First-principles data

Mg1 Pb1 Sn2 Te4 (space group #10), neutral Pb antisite on the Te site (PbTe) (next to 1 Mg, 2 Pb and 3 Sn), relative to the pure elements, supercell of 32 atoms by r²SCAN -> energy of formation 1.9 eV